Computed values

Task: estimate the HSE06 result for dolomite CaMg(CO3)2 in R-3.
Answer: calculated electronic band gap 7.21 eV